{"compound": "am-InGaZnO4", "system": "O atom (bonded to 2 In and 2 Zn; 3.26 Å from the defect) at an O vacancy holding one H (charge -1; as H on metal; the missing O was bonded to 3 In and 1 Zn; nearest metals Zn at 1.5 Å, Zn at 1.7 Å, Zn at 1.8 Å, Zn at 2.4 Å and Zn at 3.2 Å)", "method": "DFT (r2SCAN)", "remark": "such values missed their lab check; a learned potential made the glass; metals trap two of the electrons, and in HSE06 such forms are almost never as stable as charge +1; includes a lasting rearrangement of the glass", "¹⁷O quadrupolar coupling constant C_Q [MHz]": -3.10, "quadrupole asymmetry parameter η": 0.76}
{"compound": "In-Ga-O in the amorphous phase (In:Ga at. ratio 1:1)", "system": "O atom (bonded to 3 In and 1 Ga; 3.13 Å from the defect) at interstitial H (charge -1; as H on metal; nearest metals In at 1.8 Å, Ga at 2.1 Å, In at 2.3 Å, Ga at 3.3 Å and In at 3.4 Å)", "method": "DFT (r2SCAN)", "remark": "such values missed their lab check; a learned potential made the glass; usually not the lowest form at this charge", "¹⁷O quadrupolar coupling constant C_Q [MHz]": -2.70, "quadrupole asymmetry parameter η": 0.43}
{"compound": "non-crystalline In–Ga–Zn oxide with [In]:[Ga]:[Zn] = 3:1:2", "system": "O atom (bonded to 1 Ga and 3 Zn at 1.85 to 2.11 Å), defect-free, quenched sample 6", "method": "DFT (r2SCAN)", "remark": "such values missed their lab check; a learned potential made the glass", "¹⁷O quadrupolar coupling constant C_Q [MHz]": -3.28, "quadrupole asymmetry parameter η": 0.76}
{"compound": "amorphous Ga2O3", "system": "O atom (bonded to 3 Ga; to 4 Ga without the defect; 3.96 Å from the defect) at an O vacancy holding one H (charge -1; as H on metal; the missing O was bonded to 3 Ga; nearest metals Ga at 1.1 Å, Ga at 1.6 Å, Ga at 2.5 Å, Ga at 3.1 Å and Ga at 3.4 Å)", "method": "HSE06 on r2SCAN geometries", "remark": "such values missed their lab check; a learned potential made the glass; metals trap two of the electrons, and in HSE06 such forms are almost never as stable as charge +1", "¹⁷O quadrupolar coupling constant C_Q [MHz]": 3.51}
{"compound": "non-crystalline In–Ga–Zn oxide with [In]:[Ga]:[Zn] = 2:1:1", "system": "O atom (bonded to 3 In and 1 Ga; 2.95 Å from the defect) at interstitial H (charge +1; as a hydroxyl; nearest metals In at 2.6 Å, Ga at 2.6 Å, In at 2.7 Å, Ga at 2.8 Å and In at 2.8 Å)", "method": "LAK on r2SCAN geometries", "remark": "such values missed their lab check; a learned potential made the glass", "¹⁷O quadrupolar coupling constant C_Q [MHz]": -2.74}
{"compound": "non-crystalline In–Ga–Zn oxide with [In]:[Ga]:[Zn] = 1:2:1", "system": "O atom (bonded to 3 Ga; 3.87 Å from the defect) at an O vacancy holding one H (charge -1; as H on metal; the missing O was bonded to 3 Ga; nearest metals In at 1.6 Å, Zn at 1.7 Å, In at 2.6 Å, Ga at 2.7 Å and Zn at 3.9 Å)", "method": "LAK on r2SCAN geometries", "remark": "such values missed their lab check; a learned potential made the glass; metals trap two of the electrons, and in HSE06 such forms are almost never as stable as charge +1", "¹⁷O quadrupolar coupling constant C_Q [MHz]": 5.76}
{"compound": "amorphous In2O3", "system": "O atom (bonded to 4 In; 2.54 Å from the defect) at an O vacancy (charge 0; the missing O was bonded to 4 In; nearest metals In at 1.6 Å, In at 1.8 Å, In at 2.2 Å, In at 2.5 Å and In at 3.6 Å)", "method": "DFT (r2SCAN)", "remark": "such values missed their lab check; a learned potential made the glass", "¹⁷O quadrupolar coupling constant C_Q [MHz]": 2.39, "quadrupole asymmetry parameter η": 0.47}
{"compound": "amorphous In-Ga-Zn oxide (In:Ga:Zn = 1:3:2)", "system": "O atom (bonded to 1 In, 1 Ga and 1 Zn; to 1 In, 1 Ga and 2 Zn without the defect; 2.39 Å from the defect) at an O vacancy (charge +2; the missing O was bonded to 2 In, 1 Ga and 1 Zn; nearest metals In at 2.1 Å, Ga at 2.2 Å, Zn at 2.5 Å, Zn at 3.6 Å and In at 3.6 Å)", "method": "LAK on r2SCAN geometries", "remark": "such values missed their lab check; a learned potential made the glass", "¹⁷O quadrupolar coupling constant C_Q [MHz]": 4.92}
{"compound": "amorphous In-Ga-Zn oxide (In:Ga:Zn = 4:2:3)", "system": "O atom (bonded to 2 In and 1 Zn; to 3 In and 1 Zn without the defect; 2.69 Å from the defect) at interstitial H (charge -1; as a hydroxyl; nearest metals Zn at 2.3 Å, Zn at 2.5 Å, Zn at 2.7 Å, In at 2.7 Å and In at 2.8 Å)", "method": "HSE06 on r2SCAN geometries", "remark": "such values missed their lab check; a learned potential made the glass; it may ionize in a larger cell; metals trap two of the electrons, and in HSE06 such forms are almost never as stable as charge +1", "¹⁷O quadrupolar coupling constant C_Q [MHz]": 2.30}
{"compound": "amorphous In-Ga oxide (In:Ga = 2:1)", "system": "O atom (bonded to 4 In at 2.07 to 2.18 Å), defect-free, quenched sample 1", "method": "LAK on r2SCAN geometries", "remark": "such values missed their lab check; a learned potential made the glass", "¹⁷O quadrupolar coupling constant C_Q [MHz]": -2.40}
{"compound": "non-crystalline In–Ga–Zn oxide with [In]:[Ga]:[Zn] = 5:1:3", "system": "O atom (bonded to 2 In and 1 Ga; 2.66 Å from the defect) at an O vacancy holding one H (charge +1; as H on metal; the missing O was bonded to 3 In and 1 Ga; nearest metals Ga at 1.8 Å, In at 2.2 Å, In at 2.3 Å, In at 2.3 Å and In at 3.4 Å)", "method": "DFT (r2SCAN)", "remark": "such values missed their lab check; a learned potential made the glass", "¹⁷O quadrupolar coupling constant C_Q [MHz]": 3.67, "quadrupole asymmetry parameter η": 0.55}
{"compound": "amorphous In-Ga oxide (In:Ga = 1:2)", "system": "O atom (bonded to 2 In and 1 Ga; 2.65 Å from the defect) at an O vacancy holding one H (charge -1; as H on metal; the missing O was bonded to 4 In; nearest metals In at 2.0 Å, In at 2.1 Å, In at 2.2 Å, In at 2.8 Å and Ga at 3.3 Å)", "method": "DFT (r2SCAN)", "remark": "such values missed their lab check; a learned potential made the glass; metals trap two of the electrons, and in HSE06 such forms are almost never as stable as charge +1", "¹⁷O quadrupolar coupling constant C_Q [MHz]": 4.81, "quadrupole asymmetry parameter η": 0.47}